Ca2PbSe3 (space group Immm, orthorhombic) by r2SCAN shifted to the HSE06 gap + spin-orbit coupling → refractive index at 589 nm (along a) 3.01, refractive index at 589 nm (along b) 5.48, refractive index at 589 nm (along c) 3.01
FInN (space group C2/m, monoclinic) by r2SCAN+rVV10 shifted to the HSE06 gap → refractive index at 589 nm (perpendicular to the ab plane) 1.86, refractive index at 589 nm (along a) 2.32, refractive index at 589 nm (along b) 2.34
CaO12P4V (space group C2/c, monoclinic) by r2SCAN+U shifted to the HSE06 gap → refractive index at 589 nm (nearly perpendicular to the bc plane) 1.60, refractive index at 589 nm (along b) 1.61, refractive index at 589 nm (at 8° from c) 1.62
BiBr2F (space group Immm) by r2SCAN shifted to the HSE06 gap + spin-orbit coupling → refractive index at 589 nm (along a) 2.79, refractive index at 589 nm (along b) 1.96, refractive index at 589 nm (along c) 2.60
InGa2AlSe6 (space group C2/c) by r2SCAN+rVV10 shifted to the HSE06 gap → refractive index at 589 nm (at 30° from a) 3.12, refractive index at 589 nm (along b) 3.24, refractive index at 589 nm (at 42° from c) 3.40
Cs2LiLa(BO3)2 (space group Pbcm) by r2SCAN shifted to the HSE06 gap → refractive index at 589 nm (along a) 1.74, refractive index at 589 nm (along b) 1.73, refractive index at 589 nm (along c) 1.72
Li2CdIrF8 (space group Cmmm) by r2SCAN shifted to the HSE06 gap → refractive index at 589 nm (along a) 1.56, refractive index at 589 nm (along b) 1.66, refractive index at 589 nm (along c) 1.61
C24H38Si2 (space group P-1) by r2SCAN+rVV10 shifted to the HSE06 gap → refractive index at 589 nm (at 32° from a) 1.62, refractive index at 589 nm (at 47° from b) 1.80, refractive index at 589 nm (at 28° from c) 2.03
As3Be2PSi2 (space group C2, monoclinic) by r2SCAN shifted to the HSE06 gap → refractive index at 589 nm (at 46° from c) 3.27, refractive index at 589 nm (along b) 3.29, refractive index at 589 nm (at 19° from a) 3.32
Al2Cr4Se9 (space group P-3c1, trigonal) by r2SCAN shifted to the HSE06 gap → refractive index at 589 nm (across c) 3.87, refractive index at 589 nm (along c) 4.18
F3InK (space group C2/m, monoclinic) by r2SCAN shifted to the HSE06 gap → refractive index at 589 nm (at 23° from a) 1.56, refractive index at 589 nm (along b) 1.58, refractive index at 589 nm (at 29° from c) 1.66
Al2NiO4 (space group Cm, monoclinic) by r2SCAN+U shifted to the HSE06 gap → refractive index at 589 nm (at 24° from c) 1.80, refractive index at 589 nm (along b) 1.81, refractive index at 589 nm (at 14° from a) 1.82 [observed: Al2NiO4 (Fd-3m): refractive index 1.875 (at 589 nm)]
C10H8Cl2Cu2N2 (space group P21/c, monoclinic) by r2SCAN+rVV10 shifted to the HSE06 gap → refractive index at 589 nm (at 19° from a) 1.83, refractive index at 589 nm (at 20° from c) 2.05, refractive index at 589 nm (along b) 3.14
Gd2O2(CO3) (space group Ama2) by r2SCAN shifted to the HSE06 gap → refractive index at 589 nm (along a) 1.92, refractive index at 589 nm (along b) 1.85, refractive index at 589 nm (along c) 1.90
CdKNaO2 (space group C2/c, monoclinic) by r2SCAN shifted to the HSE06 gap → refractive index at 589 nm (at 3° from c) 1.87, refractive index at 589 nm (along b) 1.91, refractive index at 589 nm (nearly perpendicular to the bc plane) 1.94
CuF4Mg (space group I4/mcm, tetragonal) by r2SCAN shifted to the HSE06 gap → refractive index at 589 nm (across c) 1.48, refractive index at 589 nm (along c) 1.53
InSbSeS2 (space group P21/m) by r2SCAN+rVV10 shifted to the HSE06 gap → refractive index at 589 nm (nearly perpendicular to the ab plane) 3.61, refractive index at 589 nm (at 4° from a) 3.82, refractive index at 589 nm (along b) 4.88
Br4CoCsLi (space group P21/m, monoclinic) by r2SCAN+U+rVV10 shifted to the HSE06 gap → refractive index at 589 nm (along b) 1.79, refractive index at 589 nm (at 16° from a) 1.80, refractive index at 589 nm (at 33° from c) 1.81
CsS3SiTl (space group P-1, triclinic) by r2SCAN+rVV10 shifted to the HSE06 gap → refractive index at 589 nm (at 10° from a) 2.22, refractive index at 589 nm (at 21° from b) 2.24, refractive index at 589 nm (at 24° from c) 2.39
O3ScY (space group R-3, rhombohedral) by r2SCAN shifted to the HSE06 gap → refractive index at 589 nm (across c) 2.00, refractive index at 589 nm (along c) 1.94
Li2PaSe6Y2 (space group C2/m, monoclinic) by r2SCAN+rVV10 shifted to the HSE06 gap → refractive index at 589 nm (nearly perpendicular to the ab plane) 2.43, refractive index at 589 nm (at 4° from a) 2.71, refractive index at 589 nm (along b) 2.71
AlCGdO (space group R-3m, rhombohedral) by r2SCAN shifted to the HSE06 gap → refractive index at 589 nm (across c) 3.17, refractive index at 589 nm (along c) 2.87
C16H12Br2CuN4 (space group P-1, triclinic) by r2SCAN+rVV10 shifted to the HSE06 gap → refractive index at 589 nm (at 25° from c) 1.64, refractive index at 589 nm (at 12° from b) 2.07, refractive index at 589 nm (at 28° from a) 2.13
C15H13N3O3 (space group P-1, triclinic) by r2SCAN+rVV10 shifted to the HSE06 gap → refractive index at 589 nm (at 18° from b) 1.69, refractive index at 589 nm (at 42° from a) 2.00, refractive index at 589 nm (at 28° from c) 2.15